Q: What does DFT-PBEsol give for ZrKF5 in Immm (under biaxial strain of -1% in the (001) plane)?
A: The strain energy Es is 1.367 meV per atom and the average in-plane normal stress (+ tensile, − compressive) is -1.118 GPa.